First-principles data

When Ba2CeCu2S5 in C2/m is calculated with DFT (r2SCAN), the electron effective mass is 19.00 mₑ.
We ran r2SCAN+U+rVV10 on MoSe2Cl12 in Fdd2 and found that its electron effective mass is 20.00 mₑ.
When Ba3CdRe2O9 in P-3m1 is calculated with DFT (r2SCAN), the electron effective mass is 1.70 mₑ.
We ran r2SCAN+rVV10 on TbBr3 in P63/mmc and found that its electron effective mass is 0.76 mₑ.
We ran r2SCAN+rVV10 on Tl2CdBr3F in Immm and found that its electron effective mass is 0.45 mₑ.
We ran r2SCAN+rVV10 on CsCaPmBr6 in P-31c and found that its electron effective mass is 8.30 mₑ.
When LiPbPuCl6 in P-31c is calculated with r2SCAN+rVV10, the electron effective mass is 36.00 mₑ.
We ran r2SCAN+rVV10 on ScAgPo2 in P-3m1 and found that its electron effective mass is 0.67 mₑ.
When Na2SiSe4 in C2/m is calculated with r2SCAN+rVV10, the electron effective mass is 0.60 mₑ.
We ran r2SCAN+rVV10 on CsKNaSb in P-3m1 and found that its electron effective mass is 0.19 mₑ.
We ran r2SCAN+U on Ba5Nd8Mn4O21 in I4/m and found that its electron effective mass is 2.30 mₑ.
We ran r2SCAN+rVV10 on USe2Br2 in P-1 and found that its electron effective mass is 31.00 mₑ.